Calculations on C<sub>10</sub>H<sub>11</sub>AuIN<sub>3</sub> (P-1) with DFT-HSE06 yield a theoretical band-gap energy of 3.3 eV. With DFT-r2SCAN, we obtain for As<sub>2</sub>O<sub>6</sub>Tl (P-31m) a modulus of rigidity of 43.6 GPa, a Young's modulus (Y) of 114 GPa, a lateral contraction ratio ν of 0.31, a density of 6.53 g/cm³, a K of 85.5 GPa and a universal anisotropy factor A<sub>U</sub> of 3.1. With DFT-r2SCAN, we obtain for CoGaNSr<sub>2</sub> (P4/mmm) a V<sub>zz</sub> at the Sr nucleus of -8.77 ×10²¹ V/m², an EFG asymmetry parameter η at the Sr site of 0.79, a magnitude of e²qQ/h at the Sr site of 64.7 MHz, a maximum strontium nuclear quadrupole resonance (NQR) frequency of 10.2 MHz, a V<sub>zz</sub> at the Co nucleus of -3.25 ×10²¹ V/m² and an EFG asymmetry parameter η at the Co site of 0.00. With DFT-r2SCAN, we obtain for Ca<sub>2</sub>Ge<sub>4</sub>MnNi<sub>3</sub> (P-4m2) an enthalpy of formation of -0.5 eV/atom. Calculations on Al<sub>10</sub>Ge<sub>2</sub>O<sub>19</sub> (Cmc2<sub>1</sub>) with DFT-r2SCAN yield an energy separation between the two highest valence bands of 0.00 eV. Calculations on IrTe6Cl3 (R-3c) with r2SCAN+rVV10 yield an E above hull of 0.0 meV/atom, a cohesive energy of 3.11 eV/atom, a density of 6.06 g/cm³ and a SOC-corrected formation energy of -0.442 eV/atom. Calculations on SrCd2Ge2 (I4/mmm) with DFT-r2SCAN yield a nearest-neighbour spacing d(Ge–Ge) of 2.53 Å, a Cd–Ge nearest-neighbor distance of 2.80 Å and a Sr–Ge nearest-neighbor distance of 3.45 Å. With DFT-r2SCAN, we obtain for K3SmSi2O7 (P63/mcm) a Pugh ratio (K/G) of 2.08, a speed of longitudinal sound waves of 6.53 km s⁻¹, a shear wave velocity of 3.54 km s⁻¹, an average sound velocity of 3.95 km s⁻¹, a T<sub>Debye</sub> of 465 K and a κ<sub>min</sub> of 1.2 W m⁻¹ K⁻¹. Calculations on LaFe3Ga2 (P6/mmm) with DFT-r2SCAN yield a net magnetization of 0.0 μB/atom. With DFT-r2SCAN, we obtain for Mn2FePd5 (I4/mmm) an unscreened Drude plasma energy of 3.62 eV, a minimum unscreened plasma energy over polarizations of 3.40 eV, a LSPR quality factor −ε′/ε″ (λ = 633 nm) of 0.03, a solar-weighted absorptance of an optically thick sample of 38 %, a T<sub>vis</sub> of a 10 nm film of 16 % and a bandwidth of hyperbolic dispersion of 0.00 eV. With DFT-r2SCAN, we obtain for Ca<sub>2</sub>Co<sub>7</sub> (R-3m) an average Bader charge of Ca of 1.29 e and an average Bader charge of Co of -0.37 e. Calculations on La<sub>2</sub>Si<sub>2</sub>Sr (P4/mbm) with DFT-r2SCAN yield a bulk modulus B of 53 GPa. Calculations on AuC<sub>2</sub>SbZr<sub>4</sub> (P-6m2) with DFT-r2SCAN yield a 4d-projected local density of states at the Fermi level per eV per zirconium atom of 0.84, a 5d-projected local density of states at the Fermi level per eV per gold atom of 0.11, a 2p-projected local density of states at the Fermi level per eV per carbon atom of 0.15, a 5s-projected local density of states at the Fermi level per eV per antimony atom of 0.008 and a 5p-projected local density of states at the Fermi level per eV per antimony atom of 0.37. With r2SCAN+rVV10, we obtain for AsSbSr<sub>2</sub>Zn (Cmc2<sub>1</sub>) an electron density-of-states effective mass of 1.1 m0, a conduction-band effective DOS at 300 K of 3e+19 cm^-3, a ΔE to next CB of 0.75 eV, an effective hole mass of 0.24 m0, a hole density-of-states effective mass of 0.32 m0 and an effective DOS N<sub>v</sub> (T = 300 K) of 4.6e+18 cm^-3. Calculations on CaPdAu2Ga4 (R-3m) with DFT-r2SCAN yield a bandwidth of hyperbolic dispersion of 0.24 eV and a mean ε2 over 800–2500 nm (interband only, no Drude term) of 26. Calculations on MnPt<sub>8</sub> (Immm) with DFT-r2SCAN yield a DOS at E<sub>F</sub> with SOC of 1.08 per eV per atom and an E<sub>coh</sub> with spin-orbit coupling of 5.14 eV/atom. With DFT-r2SCAN, we obtain for AcF<sub>4</sub>Tl (I4<sub>1</sub>/amd) a theoretical smallest valence-to-conduction band separation at the same k-point of 5.14 eV and a theoretical fundamental gap including spin–orbit effects of 4.81 eV. With DFT-r2SCAN, we obtain for AuNbS3 (Cmcm) a bulk modulus B of 97 GPa. With r2SCAN+rVV10 shifted to the HSE06 gap, we obtain for C<sub>13</sub>H<sub>18</sub>N<sub>2</sub>O (P2<sub>1</sub>) a refractive index for 589 nm light polarised parallel to the b-axis of 1.70, a refractive index at 589 nm in a direction 37° from the a axis of 1.74 and a refractive index at 43° from [001] at a wavelength of 589 nm of 1.75. Calculations on Br<sub>6</sub>CsTlU (P-31c) with r2SCAN+U shifted to the HSE06 gap yield a direct absorption edge (α = 1 μm⁻¹) of 3.70 eV, a theoretical onset energy in excess of the band gap E<sub>g</sub> of 0.73 eV, a direct absorption edge (α = 10 μm⁻¹) of 4.06 eV, an α at 589 nm (direct transitions only) of 0.00 per μm and an ideal PCE at 0.5 μm absorber thickness (direct transitions only) of 1.3 %. With r2SCAN+U+rVV10, we obtain for C6H10BaNiO11 (Cc) a m<sub>h</sub> at 3° to [001] of 37 m0. With DFT-r2SCAN, we obtain for LaO<sub>6</sub>RuSc (P312) an imaginary part of the dielectric constant due to interband transitions at 3 eV of 5.1 and an imaginary part of the dielectric constant due to interband transitions at 5 eV of 1.1. With DFT-r2SCAN, we obtain for CaPtSn2 (Cmcm) an atomic volume of 23 Å^3/atom. With DFT-r2SCAN, we obtain for Mg2RhGa (P63/mmc) (remark: metallic, and in good metals electrons carry most of the heat) a Pugh ratio (K/G) of 2.43, a speed of longitudinal sound waves of 5.12 km s⁻¹, a shear wave velocity of 2.64 km s⁻¹, an average sound velocity of 2.95 km s⁻¹, a T<sub>Debye</sub> of 339 K and a κ<sub>min</sub> of 0.86 W m⁻¹ K⁻¹.